Simulation summary

Within rev-vdW-DF2 with spin-orbit coupling, a 6-layer stack of BN in Ab Bc Ca Ab Ca Ab stacking (sites lettered from the bottom, anions in capitals) (remark: not checked against measurements) is found to have a calculated Eg of 3.97 eV.
the dissociation of adsorbed CH3CH2I into adsorbed CH3CHI and H on Br-precovered Mo(110) (5.3 Br atoms per nm²) (surface cell area 1.12 nm²) was studied in harmonic transition-state theory on optB88-vdW//rev-vdW-DF2 (remark: the same calculation in rev-vdW-DF2 missed its lab check on clean surfaces' barriers; the layer rearranges into a higher form than its reference, and a lower one may exist; the path may rise further; only an estimate, as no saddle converged; further bonds break past the saddle), where its log10 of the forward rate constant in s⁻¹ at 200 °C equals -8.0, its log10 of the forward rate constant in s⁻¹ at 300 °C equals -4.3 and its log10 of the forward rate constant in s⁻¹ at 400 °C equals -1.6.